| formula | symmetry | method | ΔE_f [eV per atom] |
|---|---|---|---|
| Li4GaIrO6 | C2 | r2SCAN | -1.82 |
| Ge2 Mg2 Ni1 | C2/m | r2SCAN | -0.29 |
| CuTeSe | P213 | r2SCAN | -0.06 |
| Sc3SbS | C2/c | r2SCAN | -1.27 |
| P4 V1 | C2/m | r2SCAN | -0.40 |
| Hf3 Pt2 Zr1 | P4mm | r2SCAN | -0.80 |
| CsCaNdBr6 | P-31c | r2SCAN+rVV10 | -2.17 |
| Au1 Mg2 Sn1 | P4/mmm | r2SCAN | -0.34 |
| Ge6 Pd4 Y5 | Immm | r2SCAN | -1.00 |
| Ta2 V11 | R-3m | r2SCAN | 0.00 |
| Cs1 N2 O6 Tl1 | C2/c | r2SCAN | -0.81 |
| Ce2NiGa10 | I4/mmm | r2SCAN | -0.51 |
| F6 In1 P1 | R-3m | r2SCAN | -2.63 |
| Bi2 Fe1 Mn1 O6 | P1 | r2SCAN+U | -1.59 |
| Mg4 Y5 Zn1 | P4/mmm | r2SCAN | -0.16 |
| Ca2 Ge1 S4 | Fddd | r2SCAN+rVV10 | -1.56 |
| Cr3 Na1 Se3 | P63/m | r2SCAN | -0.76 |
| Bi1 Na2 Nd1 Te4 | P2/m | r2SCAN+rVV10 | -1.10 |
| Pd5Cu3 | Fmmm | r2SCAN | -0.07 |
| Hf2Ti4N3S3 | C2/c | r2SCAN | -1.73 |
| Co3 Fe5 | Pmmm | r2SCAN | -0.18 |
| Cs3 H18 N9 Y2 | R-3c | r2SCAN | -0.60 |
| Ga1 Sc1 Zn11 | C2/m | r2SCAN | -0.14 |
| Zr2Pd4Cu3 | C2/m | r2SCAN | -0.51 |
| Co1 La4 Pt3 | Pmm2 | r2SCAN | -0.91 |
| Co5 Ge3 Y1 | Cmcm | r2SCAN | -0.25 |
| Ca4Ga2N | I41/amd | r2SCAN | -0.69 |
| B3 I3 O13 Pb10 | Cc | r2SCAN | -1.59 |
| Rb2CoI5 | I4mm | r2SCAN+U+rVV10 | -0.89 |
| Fe2 H1 K1 O12 Se4 | P2 | r2SCAN+U | -1.26 |
| Cl6 La1 Li1 Rb2 | Fm-3m | r2SCAN+rVV10 | -2.46 |
| As1 Ni1 Pd5 | P4/mmm | r2SCAN | -0.19 |